formula & case & theory & remark & Rice-Wang change in the work of separation per antisite atom (negative if embrittling) (antisite atom on the SiC fracture surface) [eV] \\
\hline
Ru substituting for Al at the coincidence interface of RuAl(110) with Si-terminated 3C-SiC(111) & one antisite atom per 1.64 nm², matched at 13:20 surface cells, rotated by 16.1°, SiC strained by 0.8% and -1.3% & RPBE & the same calculation in r2SCAN missed its lab check; an idealized interface, with no sites tried inside the SiC; includes a transfer of charge that parted faces wouldn't have & 1.69 \\